DFT results

Compound	Space group	System	Theory	Result
fluorite-type PtAl2	-	-	PBEsol	B_0 140 GPa
Hg2ClI	I4mm	+1% uniaxial strain along [110]	r²SCAN+D3(BJ)	lowest zone-center optical phonon frequency (negative if imaginary) 32.50 cm⁻¹